According to G0W0@ωB97X-D3(BJ)//ωB97X-D3(BJ), gaseous Co(CO)(NO)(PF3) (name: carbonyl(nitrosyl)(trifluorophosphine)cobalt) (remark: not checked against measurements; spin-contaminated) has an ionization energy of occupied level 25, counted from the highest, degenerate levels grouped of 22.8 eV, an ionization energy of occupied level 26, counted from the highest, degenerate levels grouped of 35.1 eV, an ionization energy of occupied level 27, counted from the highest, degenerate levels grouped of 35.7 eV, an ionization energy of occupied level 28, counted from the highest, degenerate levels grouped of 38.6 eV and an ionization energy of occupied level 29, counted from the highest, degenerate levels grouped of 40.1 eV.